Calculated properties

r2SCAN+rVV10 predicts that a free-standing ZrO<sub>2</sub> slab (parent phase: polar orthorhombic Pca21, orientation: (101), cation layers: 8) (polarization axis c, +3% applied biaxial strain, 1 OH⁻ bound to the positively poled surface and as many H⁺ to the negatively poled one per 39 Å² cell) (remark: not checked against measurements) has a σ<sub>11</sub> for bulk material strained to match the film (axis 1 along the 5.21 Å in-plane cell edge, tension positive) of 11.00 GPa, an in-plane normal stress of the equally strained bulk transverse to the 5.21 Å lattice vector (positive in tension) of 6.55 GPa, an absolute in-plane shear stress of the equally strained bulk along the 5.21 Å lattice vector of 0.04 GPa, a surface stress σ<sub>s</sub> parallel to the 5.21 Å side of the cell (+ tensile, − compressive) of -2.03 N/m, a surface stress perpendicular to the 5.21 Å cell edge (tensile positive) of 2.57 N/m and an abs. shear surface stress (along the 5.21 Å cell axis) of 0.46 N/m.